Computed values

* Si(110), with one H on each top Si atom, etch step (*Si)(*SiH)2SiF + HF(g) → (*Si)(*SiH)SiF2 + *SiH2 (HF breaking the Si-Si chain bond), 1.25 nm² cell: RPBE//r2SCAN+rVV10 (remark: not checked against measurements) E_ads of the reactant (negative if bound) -0.09 eV, reaction energy from separated reactants to product 0.25 eV
* α-cristobalite SiO2(101) with 4.9 single silanols per nm², reaction O-Hf(NEtMe)3* + NH3 → O-Hf(NH2)(NEtMe)2* + HNEtMe (co-reactant's ligand exchange; following O-H* + Hf(NEtMe)4 → O-Hf(NEtMe)3* + HNEtMe; the grafted Hf is bonded to one O and one OH of the surface), 1.63 nm² cell: r2SCAN+rVV10 (remark: not checked against measurements) reactant adsorption energy (negative if bound) -0.79 eV, reaction energy ΔE, separated reactants → separated products, at the most favorable site found -0.06 eV